Simulation summary

1. gaseous RuO2(OH)2⁻, doublet, anion of: dihydroxodioxoruthenium: ωB97X-D3(BJ) lowest Hirshfeld spin population on one hydroxo ligand 0.00, highest Hirshfeld spin population on one hydroxo ligand 0.01
2. gaseous GaCl(OH)2⁺, doublet, cation of: chlorodihydroxogallium: ωB97X-D3(BJ) lowest Hirshfeld spin population on one hydroxo ligand 0.01, highest Hirshfeld spin population on one hydroxo ligand 0.96